Computed values

We ran PET-OMAD-S (machine-learned potential) on monoclinic Cs4CdZnGe2 (C2/m, no. 12) (under biaxial strain of +3% in the (001) plane) and found that its energy difference ΔE with respect to the unstrained lattice is 4.949 meV per atom and its mean biaxial stress (tension positive) is 0.625 GPa. When SC16 GaAs (-1.5% [111] uniaxial strain) is calculated with HSE06, the energy difference ΔE with respect to the unstrained lattice is 1.964 meV per atom and the uniaxial stress (tension positive) is -1.926 GPa. When body-centered cubic Sr (under biaxial strain of -1.5% in the (111) plane) is calculated with PET-OMAD-S (machine-learned potential), the energy difference ΔE with respect to the unstrained lattice is 2.245 meV per atom and the mean biaxial stress (tension positive) is -0.492 GPa. We ran PET-OMat-S (machine-learned potential) on monoclinic BaCaAl4O8 (Pm, no. 6) (under biaxial strain of -2.25% in the (100) plane) and found that its energy difference ΔE with respect to the unstrained lattice is 9.440 meV per atom and its mean biaxial stress (tension positive) is -6.114 GPa. When orthorhombic PbSn2Se3 (Immm, no. 71) (under biaxial strain of +1.5% in the (001) plane) is calculated with r²SCAN, the energy difference ΔE with respect to the unstrained lattice is 3.583 meV per atom and the mean biaxial stress (tension positive) is 1.315 GPa. We ran PBEsol on tetragonal Rb2SbSeCl5 (I4mm, no. 107) (shear strain of +2.25% between the [110] and [001] directions) and found that its energy difference ΔE with respect to the unstrained lattice is 0.359 meV per atom and its shearing stress (τ) is 0.173 GPa. We ran SevenNet-l3i5 (machine-learned potential) on hexagonal Mg2Sc2O5 (P63/mmc, no. 194) (-1.5% [1-100] uniaxial strain) and found that its energy difference ΔE with respect to the unstrained lattice is 1.226 meV per atom and its uniaxial stress (tension positive) is -2.053 GPa. We ran PBEsol on antiperovskite Ti3AlN (under biaxial strain of +1.5% in the (111) plane) and found that its energy difference ΔE with respect to the unstrained lattice is 4.260 meV per atom and its mean biaxial stress (tension positive) is 3.275 GPa. We ran PBEsol on monoclinic La2Mo2C3 (C2/m, no. 12) (under biaxial strain of +1.5% in the (100) plane) and found that its energy difference ΔE with respect to the unstrained lattice is 3.552 meV per atom and its mean biaxial stress (tension positive) is 2.432 GPa. We ran r²SCAN on stannite Cu2CdGeSe4 (under biaxial strain of -1.5% in the (100) plane) and found that its energy difference ΔE with respect to the unstrained lattice is 2.379 meV per atom and its mean biaxial stress (tension positive) is -1.046 GPa. We ran CHGNet 0.3.0 (machine-learned potential) on Ir5Au (Cmmm) (+1% biaxial strain in the (100) plane) and found that its energy difference ΔE with respect to the unstrained lattice is 1.880 meV per atom and its mean biaxial stress (tension positive) is 1.806 GPa. When tetragonal HgTa2O6 (P42/mnm, no. 136) (under biaxial strain of +1.5% in the (001) plane) is calculated with SevenNet-l3i5 (machine-learned potential), the energy difference ΔE with respect to the unstrained lattice is 4.200 meV per atom and the mean biaxial stress (tension positive) is 3.405 GPa. When cubic CoN (F-43m, no. 216) (under biaxial strain of +1% in the (110) plane) is calculated with CHGNet 0.3.0 (machine-learned potential), the energy difference ΔE with respect to the unstrained lattice is -0.327 meV per atom and the mean biaxial stress (tension positive) is 0.070 GPa. We ran PET-MAD-S 1.6 (machine-learned potential) on monoclinic Ge3Si3C2 (Pm, no. 6) (under biaxial strain of +1% in the (001) plane) and found that its energy difference ΔE with respect to the unstrained lattice is 2.409 meV per atom and its mean biaxial stress (tension positive) is 2.356 GPa. We ran PET-MAD-S 1.6 (machine-learned potential) on Cd4Te3Se (P-43m) (+1.6% biaxial strain in the (001) plane) and found that its energy difference ΔE with respect to the unstrained lattice is 1.880 meV per atom and its mean biaxial stress (tension positive) is 0.564 GPa. We ran PBEsol on Mg2V2O7 (P-1) (-0.5% uniaxial strain along [010]) and found that its energy difference ΔE with respect to the unstrained lattice is 0.099 meV per atom and its uniaxial stress (tension positive) is -0.538 GPa. When NiAs-type ScTe (P63/mmc) (-1.6% uniaxial strain along [11-20]) is calculated with MACE-MPA-0 (machine-learned potential), the energy difference ΔE with respect to the unstrained lattice is 1.146 meV per atom and the uniaxial stress (tension positive) is -0.902 GPa. We ran PET-OMat-S (machine-learned potential) on perovskite YCrO3 (+0.8% [100] uniaxial strain) (remark: not the ground state) and found that its energy difference ΔE with respect to the unstrained lattice is 0.524 meV per atom and its uniaxial stress (tension positive) is 1.825 GPa. When rhombohedral Cs3K2AuBi2 (R-3m, no. 166) (shear strain of +1.8% between the [0001] and [11-20] directions) is calculated with PET-OMat-S (machine-learned potential), the energy difference ΔE with respect to the unstrained lattice is 0.139 meV per atom and the shearing stress (τ) is 0.058 GPa. When cubic TiCo (Pm-3m, no. 221) (-3.6% [111] uniaxial strain) is calculated with PET-OMat-S (machine-learned potential), the energy difference ΔE with respect to the unstrained lattice is 10.28 meV per atom and the uniaxial stress (tension positive) is -7.024 GPa. We ran r²SCAN on AcCd2BiO6 (R3) (-2.4% biaxial strain in the (0001) plane) and found that its energy difference ΔE with respect to the unstrained lattice is 12.29 meV per atom and its mean biaxial stress (tension positive) is -5.238 GPa. When tetragonal RhPt8 (I4/mmm, no. 139) (uniaxial strain ∥ [001]: +1.5%, transverse dimensions constant) is calculated with GFN1-xTB (tight binding), the energy difference ΔE with respect to the unstrained lattice is 3.152 meV per atom and the uniaxial stress (tension positive) is 2.845 GPa. We ran rigid-ion Morse (force field) on tetragonal Zr3GeO8 (I-42m, no. 121) (-0.8% [001] uniaxial strain) and found that its energy difference ΔE with respect to the unstrained lattice is 0.931 meV per atom and its uniaxial stress (tension positive) is -3.397 GPa. We ran PET-OMat-S (machine-learned potential) on B19 TiAu martensite (uniaxial strain ∥ [010]: +1.5%, transverse dimensions constant) and found that its energy difference ΔE with respect to the unstrained lattice is 1.619 meV per atom and its uniaxial stress (tension positive) is 2.049 GPa. We ran MACE-MPA-0 (machine-learned potential) on trigonal RbFeGaF6 (P312, no. 149) (shear strain of +2.4% between the [0001] and [1-100] directions) and found that its energy difference ΔE with respect to the unstrained lattice is 0.359 meV per atom and its shearing stress (τ) is 0.272 GPa. We ran N12 on tetragonal Cd2Hg2ZnSe5 (I-4m2, no. 119) (uniaxial strain ∥ [001]: +2%, transverse dimensions constant) and found that its energy difference ΔE with respect to the unstrained lattice is 1.735 meV per atom and its uniaxial stress (tension positive) is 1.250 GPa. We ran vdW-DF on 6H-ZnS (under biaxial strain of +2% in the (10-10) plane) and found that its energy difference ΔE with respect to the unstrained lattice is 5.675 meV per atom and its mean biaxial stress (tension positive) is 2.031 GPa. When MgHf2Ni9 (P4/mmm) (+2.4% biaxial strain in the (001) plane) is calculated with PET-OMat-S (machine-learned potential), the energy difference ΔE with respect to the unstrained lattice is 8.763 meV per atom and the mean biaxial stress (tension positive) is 4.466 GPa. When BaAg2SnSe3Te (P1) (-2% biaxial strain in the (001) plane) is calculated with PBEsol, the energy difference ΔE with respect to the unstrained lattice is 3.441 meV per atom and the mean biaxial stress (tension positive) is -0.948 GPa. When Co9B2Ge4 (I-42m) (+4.5% uniaxial strain along [001]) is calculated with SevenNet-0 (machine-learned potential), the energy difference ΔE with respect to the unstrained lattice is 10.34 meV per atom and the uniaxial stress (tension positive) is 6.716 GPa. When tetragonal LaAg2O4 (I41/a, no. 88) (ε_biax = +1.5% in the (001) plane, all other strains zero) is calculated with SG4, the energy difference ΔE with respect to the unstrained lattice is 4.217 meV per atom and the mean biaxial stress (tension positive) is 3.636 GPa. We ran PET-OMat-S (machine-learned potential) on cubic MnFe11Ir4 (Pm-3m, no. 221) (ε_biax = +1.6% in the (001) plane, all other strains zero) and found that its energy difference ΔE with respect to the unstrained lattice is 7.318 meV per atom and its mean biaxial stress (tension positive) is 5.737 GPa.